rigid-ion Morse (force field) gives monoclinic Ca<sub>5</sub>ZnO<sub>6</sub> (C2/m, monoclinic) (remark: without LO-TO splitting) a top optical phonon of 594 cm-1.